1. tetragonal Ta5HfC6 (space group P4/mmm, #123), neutral C monovacancy (site 2 of 4), 48-atom cell: r2SCAN+SOC near-Fermi-level density of states (DOS, window half-width ≈ 0.4 eV) 0.291 states/eV per atom
2. hexagonal Co4Fe (space group P-6m2, #187), substitutional Pd impurity at the Co site (site 1 of 5), 12.5% Pd: optPBE-vdW near-Fermi-level density of states (DOS, window half-width ≈ 0.4 eV) 1.230 states/eV per atom, DOS spin polarization near EF -33.75 %, total spin moment ms of the cell 16.09 Bohr magnetons, largest local spin magnetic moment μ_spin 2.532 Bohr magnetons
3. cubic ordered Cr3Sn0.75Si0.25 (space group Fm-3, #202): DFT-PBEsol near-Fermi-level density of states (DOS, window half-width ≈ 0.4 eV) 0.886 states/eV per atom, Hill shear modulus 107.6 GPa, Hill Young's modulus EH 276.9 GPa, max. Γ phonon freq. (computed cell) 401.9 cm-1, alloy formation enthalpy from the Pm-3n parent compounds Cr3Si and Cr3Sn 3.511 meV atom⁻¹, ν (Hill average) 0.287
4. orthorhombic Al4Au3MgSr2 (space group C222, #21), substitutional Si impurity at the Al site (site 1 of 3), 1 in 12: r2SCAN-L near-Fermi-level density of states (DOS, window half-width ≈ 0.4 eV) 0.468 states/eV per atom
5. triclinic Sn2GeTe4 (space group P-1, #2), substitutional Bi impurity at the Sn site, 1 in 10: r2SCAN+rVV10 near-Fermi-level density of states (DOS, window half-width ≈ 0.4 eV) 0.356 states/eV per atom
6. hexagonal Sn3CuAu4 (space group P-6m2, #187): DFT (r2SCAN) near-Fermi-level density of states (DOS, window half-width ≈ 0.4 eV) 0.383 states/eV per atom
7. tetragonal Ga6CuSr (space group P4/mmm, #123): DFT-PBEsol near-Fermi-level density of states (DOS, window half-width ≈ 0.4 eV) 0.238 states/eV per atom
8. Pt3Al (space group I4/mcm), W substituting for Pt (site 1 of 2), 1 in 24: r2SCAN+SOC near-Fermi-level density of states (DOS, window half-width ≈ 0.4 eV) 0.497 states/eV per atom
9. La4B2N5 (space group C2/m): TPSS near-Fermi-level density of states (DOS, window half-width ≈ 0.4 eV) 0.137 states/eV per atom
10. tetragonal AlZn4Au3Ca2 (space group P-4m2, #115), neutral Al on the Au site (5-fold site), 30-atom cell: r2SCAN+SOC near-Fermi-level density of states (DOS, window half-width ≈ 0.4 eV) 0.405 states/eV per atom
11. rhombohedral ZrHf2Al4C6 (space group R-3m, #166), substitutional Zn impurity at the Al site (site 1 of 2), 1 in 16: hybrid DFT (HSE06) near-Fermi-level density of states (DOS, window half-width ≈ 0.4 eV) 0.114 states/eV per atom
12. trigonal MoWNbS6 (space group P3m1, #156), neutral S on the W site, 36-atom cell: rev-vdW-DF2 near-Fermi-level density of states (DOS, window half-width ≈ 0.4 eV) 0.366 states/eV per atom
13. cubic Y4Sb3 (space group I-43d, #220): hybrid DFT (HSE06) near-Fermi-level density of states (DOS, window half-width ≈ 0.4 eV) 0.795 states/eV per atom
14. monoclinic ordered Zr0.25Ti1.75C (space group Pm, #6), neutral C monovacancy (site 1 of 3), 36-atom cell: DFT (r2SCAN) near-Fermi-level density of states (DOS, window half-width ≈ 0.4 eV) 0.684 states/eV per atom
15. orthorhombic Pt2MoSi3 (space group Pmc2_1, #26), substitutional W impurity at the Mo site, 1 in 4: hybrid DFT (HSE06) near-Fermi-level density of states (DOS, window half-width ≈ 0.4 eV) 0.150 states/eV per atom
16. spinel MnFe2O4 (space group Fd-3m), Ru substituting for Fe, 1 in 8: DFT-PBEsol (remark: doubtful: the cell isn't fully relaxed) near-Fermi-level density of states (DOS, window half-width ≈ 0.4 eV) 0.736 states/eV per atom, DOS spin polarization near EF -41.92 %, total spin moment ms of the cell 28.82 Bohr magnetons, largest local spin magnetic moment μ_spin 3.631 Bohr magnetons